Calculated properties

## dicobalt hexacarbonyl tert-butylacetylene adsorbed on bare TiN(111), ending in Ti, coverage 0.68 per nm², intact
r2SCAN+rVV10 results
remark: partly dissociated, with a bond stretched by over 18%; may include a change of the slab's magnetic state; the slab's magnetism is unchecked; the slab's magnetism is probably much exaggerated; at best metastable, as a reacted form is lower in r2SCAN+rVV10
shortest Co(adsorbate)-Ti(surface) bond length: 2.55 Å
shortest C(adsorbate)-Ti(surface) bond length: 2.09 Å
shortest O(adsorbate)-Ti(surface) bond length: 2.01 Å
shortest H(adsorbate)-Ti(surface) bond length: 1.95 Å
largest Δr(Co–C) upon adsorption: 1.055 Å
largest Δr(C–O) upon adsorption: 0.254 Å